First-principles data

## Cs2NaUCl6 (space group Fm-3m, No. 225)
PBEsol results
cell volume per atom: 31.9 Å³/atom

## Y6IrO12 (space group R-3, No. 148)
r2SCAN results
theoretical largest gap near EF: 2.667 eV
theoretical electronic gap between occupied and empty levels: 1.006 eV

## RbLiAg2Br4 (space group I222), Zn substituting for Ag, 1 in 8
r2SCAN results
unit cell dimension a: 7.184 Å
cell parameter along the b axis: 7.685 Å
c lattice constant: 8.604 Å
mean dopant–neighbour distance over the 2 closest atoms: 2.550 Å
volume change per atom: -0.242 %

## ordered CdSe0.5Te0.5 (space group Cm, No. 8), aluminum incorporated on the cadmium sublattice (Al_Cd) (site 3 of 4), on 1 of 16 sublattice sites
r2SCAN results
energy of substitution: 0.78 eV

## CaScSe2 (space group R-3m, No. 166)
PBEsol results
remark: without LO-TO splitting
highest phonon wavenumber at q = 0 (without LO–TO splitting): 246 1/cm

## Al5Si (space group P-62m), (10-10) surface, 8.4 Å film
r2SCAN+rVV10 results
DOS within ~0.2 eV of EF: 0.418 states/eV per atom

## TaSnSe2 (space group P63/mmc, No. 194), neutral tantalum vacancy defect (Vac_Ta), 32-site supercell, all Δμ = 0 relative to the elemental phases
r2SCAN results
defect formation energy: 3.62 eV

## CaCu4Zn4 (space group I4/m, No. 87), (101) surface, t_film = 11.4 Å
PBEsol results
surface energy σ: 1.30 J/m^2